Computed values

| Crystal | Symmetry | Functional | Remark | Formation energy [eV/atom] | measured |
|---|---|---|---|---|---|
| LaAuZn2Ga | I4mm, no. 107 | BLYP | doubtful: it includes the strain energy of another functional's geometry | -0.5 | - |
| Cs4Na2AsP | P-6m2 | r2SCAN+D3(BJ) | doubtful: it includes the strain energy of another functional's geometry | -0.4 | - |
| Ba2LiAgP2 | C2/m, no. 12 | PBEsol | - | -0.9 | - |
| ScAt3 | Cmcm, no. 63 | r2SCAN+D3(BJ)-ATM | doubtful: it includes the strain energy of another functional's geometry | -1.4 | - |
| MgHfPd | P4/nmm, no. 129 | HSE06 | - | -0.6 | - |
| AgCuMgSiSe4 | I-4, no. 82 | AM05 | - | -0.5 | - |
| CaYGe2 | Amm2, no. 38 | r2SCAN | - | -0.8 | - |
| Li3TaO4 | C2/m | LDA | - | -2.8 | - |
| GaSb | P42/mnm, no. 136 | vdW-DF-C09 | - | 0.0 | GaSb (F-43m): formation enthalpy = -41.8 kJ/mol (298 K) |
| FeRhPt4 | Amm2, no. 38 | LDA | doubtful: it includes the strain energy of another functional's geometry | 0.0 | - |
| Sc4CuRuAg4 | Cmmm | PBEsol | - | -0.3 | - |
| Ge3SSe2 | C2/c | HSE06 | doubtful: it includes the strain energy of another functional's geometry | -0.1 | - |
| TeAsI | P3m1, no. 156 | r2SCAN+rVV10 | - | -0.3 | - |
| ordered CdS0.75Te0.25 | P-4m2, no. 115 | vdW-DF2 | - | -0.7 | - |
| K2MgPbTe4 | I-42m, no. 121 | r2SCAN | - | -0.8 | - |
| Mg6La4CdAg | Fmm2, no. 42 | r2SCAN+SOC | - | -0.2 | - |